compound  space group  system  method  volume per atom [A^3/atom]
TiSiC2  P63mc, #186  biaxially strained by -1.6% in the (11-20) plane  PBE  11.6